NbWCoCu [Pmm2], on the lattice of NbWIrCu by WC => density of states within about 0.2 eV of the Fermi level 0.841 states/eV per atom, mean Fermi velocity 3.093 10⁵ m/s
LaOs2Zn2C [P4/mmm] by optB88-vdW => density of states within about 0.2 eV of the Fermi level 0.564 states/eV per atom
ZrIr2Co [P4/mmm] by HSE06 => density of states within about 0.2 eV of the Fermi level 0.462 states/eV per atom, mean Fermi velocity 5.973 10⁵ m/s, shear modulus (Hill average) 155.4 GPa, Young's modulus (Hill average) 390.1 GPa, elastic constant C11 427.4 GPa, elastic constant C12 158.1 GPa
Ge3S2Te4 [P3m1], under 2 GPa by LDA => density of states within about 0.2 eV of the Fermi level 0.589 states/eV per atom
Mg4Ce2PtCu [Amm2], +3.38% shear strain between [100] and [010] by AM05 => density of states within about 0.2 eV of the Fermi level 2.814 states/eV per atom, spin polarisation near the Fermi level 72.20 %, largest spin moment on one atom 0.757 μB
RhLi7 [Fm-3m], +3.38% shear strain between [001] and [110] by SCAN+rVV10 => density of states within about 0.2 eV of the Fermi level 0.376 states/eV per atom, energy relative to the unstrained cell 2.014 meV/atom, shear stress 0.539 GPa
Ta2Nb2VN5 [P-6m2] by PBEsol => density of states within about 0.2 eV of the Fermi level 0.105 states/eV per atom
Y2CuZn4Ga3 [P-4m2] by HSE06 => density of states within about 0.2 eV of the Fermi level 0.280 states/eV per atom
Ni2CuSn4 [R-3m] by r²SCAN+rVV10 => density of states within about 0.2 eV of the Fermi level 0.310 states/eV per atom
In4NSb3 [R3m] by r²SCAN-L => density of states within about 0.2 eV of the Fermi level 0.169 states/eV per atom
LiS8 [Cm], under 4.5 GPa by r2SCAN => density of states within about 0.2 eV of the Fermi level 0.190 states/eV per atom
SrAuAs [P-6m2], +2.4% biaxial strain parallel to (0001), zero out-of-plane strain by v2-sregTM => density of states within about 0.2 eV of the Fermi level 0.045 states/eV per atom